According to HSE06, a neutral oxygen interstitial (O<sub>i</sub>) in Ca<sub>5</sub>MgS<sub>6</sub> (C2/m) (36-atom simulation cell, with respect to the elemental phases) (remark: doubtful: it includes the strain energy of another functional's geometry) has a defect formation enthalpy ΔH<sub>f</sub> of -0.70 eV. At the MACE-MPA-0+D3(BJ) (machine-learned potential) level, a neutral aluminum monovacancy (VAl) (site 3 of 3) in Ga<sub>5</sub>Al<sub>3</sub>As<sub>4</sub>Sb<sub>4</sub> (Cm) (32-atom simulation cell, with respect to the elemental phases) shows a defect formation enthalpy ΔH<sub>f</sub> of 2.18 eV. According to LDA, neutral antimony on the scandium site (SbSc) (13-fold site) in Sc<sub>4</sub>CoSb (C2/c) (24-atom simulation cell, with respect to the elemental phases) (remark: doubtful: it includes the strain energy of another functional's geometry) has a defect formation enthalpy ΔH<sub>f</sub> of -1.79 eV. At the PET-OMat-S (machine-learned potential) level, a neutral yttrium monovacancy (VY) in Y<sub>2</sub>Ge<sub>2</sub>Bi (P4/mbm) (30-atom simulation cell, with respect to the elemental phases) shows a defect formation enthalpy ΔH<sub>f</sub> of 2.59 eV. According to LDA, a neutral carbon interstitial (C<sub>i</sub>) in AgIn<sub>4</sub> (I4/mmm) (25-atom cell, Ag-rich growth conditions) (remark: doubtful: it includes the strain energy of another functional's geometry) has a defect formation enthalpy ΔH<sub>f</sub> of 3.08 eV. According to rev-vdW-DF2, a neutral Si vacancy (site 1 of 2) in SrSi2 (R-3m) (24-atom cell, Si-rich) (remark: doubtful: it includes the strain energy of another functional's geometry) has a defect formation enthalpy ΔH<sub>f</sub> of 2.33 eV. At the PET-MAD-S 1.6 (machine-learned potential) level, a neutral gallium monovacancy (VGa) (next to 2 Ga) in Sr<sub>3</sub>PdGa<sub>3</sub> (P-1) (28-atom simulation cell, with respect to the elemental phases) shows a defect formation enthalpy ΔH<sub>f</sub> of 1.37 eV. According to HSE06, a neutral In vacancy (site 1 of 7) in In7P2As2Sb3 (P1) (28-atom cell, from the pure elements) (remark: doubtful: it includes the strain energy of another functional's geometry) has a defect formation enthalpy ΔH<sub>f</sub> of 3.96 eV.